DFT results

compound & symmetry & case & method & remark & result & expt. \\
\hline
Pt1 Sc3 Zn2 & P$\bar{3}$m1 & - & MS-B86bl & - & density of states within about 0.2 eV of the Fermi level 0.620 states/eV per atom & - \\
TiNi2Ga & P4/mmm & +1.6% biaxial strain in the (001) plane & MS1 & - & density of states within about 0.2 eV of the Fermi level 0.750 states/eV per atom; mean Fermi velocity 2.748 10⁵ m/s; energy relative to the unstrained cell 3.868 meV/atom; mean in-plane stress, positive in tension 3.210 GPa & - \\
Au4 Hf1 Sc1 & C2/m & shear strain of +4.5% between the [001] and [010] directions & AM05 & - & density of states within about 0.2 eV of the Fermi level 0.228 states/eV per atom & - \\
Mo2 Ta1 Te8 Ti1 & P$\bar{6}$m2 & - & HSE06 hybrid DFT & doubtful: it includes the strain energy of another functional's geometry & formation energy -0.44 eV/atom & - \\
ScTi5N6 & C2/m & - & GFN1-xTB (tight binding) & - & volume 9.3 Å³/atom & - \\
manganese ditelluride (MnTe$_2$) & R$\bar{3}$m & biaxial ε$_∥$ = -2.4%, (0001) plane & DFT-LDA & - & net magnetic moment 0.86 μB/atom & - \\
NbMoB2 & Amm2 & - & DFT-LDA & - & density of states within about 0.2 eV of the Fermi level 0.397 states/eV per atom; mean Fermi velocity 5.411 10⁵ m/s & - \\
Ca1 Ga4 O7 & C2/c & uniaxial strain ε = +0.5% along [010] & GLLB-SC & doubtful & hole mass (harmonic mean over directions) 2.077 m_e & - \\
Co2 Mn1 Ni9 & P4/mmm & - & r2SCAN meta-GGA & - & density of states within about 0.4 eV of the Fermi level 0.912 states/eV per atom; spin polarisation near the Fermi level -68.23 %; largest spin moment on one atom 3.661 μB & - \\
Bi3InSe6 & R-3m & R-3m order with 17% unlike pairs & optPBE-vdW & - & hole mass (harmonic mean over directions) 0.458 m_e & - \\
Cd1 Cs1 F6 Sc1 & P312 & - & SevenNet-0 (machine-learned potential) & - & shear modulus (Hill average) 9.92 GPa; Young's modulus (Hill average) 26.36 GPa; elastic constant C11 53.41 GPa; elastic constant C12 32.45 GPa; elastic constant C13 15.38 GPa; elastic constant C33 25.18 GPa & - \\
TiPtGe & P4/nmm & +1.5% biaxial strain in the (001) plane & r2SCAN meta-GGA & - & lattice constant a 4.471 Å; lattice constant c 5.635 Å; density 9.305 g/cm³; mean distance to the nearest neighbour 2.621 Å; shortest distance from Ti to its first shell of neighbours 2.573 Å; longest distance from Ti to its first shell of neighbours 3.161 Å & - \\
Nb4Ni3 & P6/mmm & - & PET-OMat-S (machine-learned potential) & - & volume 15.0 Å³/atom & - \\
Fe1 Ir2 Zn1 & P4/mmm & (001) plane strained biaxially by +3%, remaining dimensions unchanged & WC & - & net magnetic moment 0.00 μB/atom & - \\
I6 Mn1 Rb2 & Fm$\bar{3}$m & - & SevenNet-l3i5 (machine-learned potential) & - & volume 41.1 Å³/atom & - \\
Mg1 Pd1 Rh6 & C2/m & - & PET-OMat-S (machine-learned potential) & - & shear modulus (Hill average) 102.3 GPa; Young's modulus (Hill average) 261.8 GPa; Poisson's ratio (Hill average) 0.280; longitudinal speed of sound in a polycrystal 5.573 km/s; transverse speed of sound in a polycrystal 3.080 km/s; elastic Debye temperature 419.9 K & - \\
Al1 Mn1 Ru1 Ti1 & F$\bar{4}$3m & uudd state & DFT (PBEsol) & - & net magnetic moment 0.00 μB/atom & - \\
Mg2CdZnSe4 & Cm & - & r2SCANh & - & theoretical smallest direct gap 2.587 eV & - \\
Ag1 Al5 Nb1 W2 & C2 & biaxial ε$_∥$ = +0.5%, (100) plane & WC & - & density of states within about 0.2 eV of the Fermi level 0.545 states/eV per atom & - \\
UCdO4 & R-3m & +4.5% biaxial strain in the (0001) plane, other dimensions held & r2SCAN meta-GGA & - & hole mass (harmonic mean over directions) 2.179 m_e; energy relative to the unstrained cell 52.60 meV/atom; mean in-plane stress, positive in tension 12.82 GPa & - \\
Hf2 S4 Se6 Sn3 & P3m1 & - & rSCAN & - & theoretical smallest direct gap 1.358 eV & - \\
9R-ZnS & R3m & - & r2SCAN meta-GGA & - & mean electron effective mass 0.20 m_e & ZnS (phase not stated): electron mass = 0.28 m_e (300 K) \\
C2 Cu1 Ge1 Mo4 & P$\bar{6}$m2 & - & HSE12s & - & density of states within about 0.2 eV of the Fermi level 0.407 states/eV per atom & - \\
Cd3 Hg3 S2 Te4 & P3m1 & - & PET-MAD-S 1.6 (machine-learned potential) & - & volume 32.0 Å³/atom & - \\
Cr1 O6 Zn3 & R3 & - & r2SCAN meta-GGA & doubtful: two programs disagree under PBEsol & extinction coefficient at 589 nm 1.264 & - \\
barium chromate (BaCrO$_4$) & I4$_1$/a & 2.5 GPa & r2SCAN meta-GGA & - & mean electron effective mass 3.54 m_e & - \\
Co1 Mo4 Ni1 Ru6 & Cm & uniaxial strain ε = -1.5% along [001] & DFT (PBEsol) & - & theoretical band gap 0.00 eV & - \\
Mo1 O12 W3 & I4mm & uniaxial strain ε = +2.4% along [100] & evGW0@r2SCAN & doubtful & extinction coefficient at 589 nm 0.203 & - \\
Sr3PbO4 & Pm-3m & - & PBEsol+U & - & elastic constant C44 47.57 GPa; Poisson's ratio (Hill average) 0.264; longitudinal speed of sound in a polycrystal 5.073 km/s; transverse speed of sound in a polycrystal 2.875 km/s; elastic Debye temperature 370.8 K & - \\
Cd8 Se1 Te7 & R3m & - & HSE06 hybrid DFT & - & theoretical band gap 1.28 eV & - \\
B4 C4 Ca1 Sr1 & P4/nbm & - & DFT-LDA & doubtful: it includes the strain energy of another functional's geometry & energy relative to the I422 order -13.37 meV/atom & - \\
Ge2 O6 Sn1 Zr1 & P4/mmm & - & DD-PBE0 & - & onset of strong absorption (10 per μm) 3.519 eV; reflectance at 589 nm 21.46 %; refractive index at 589 nm 2.726; extinction coefficient at 589 nm 0.000; refractive index at 193 nm 1.292; extinction coefficient at 193 nm 1.926 & - \\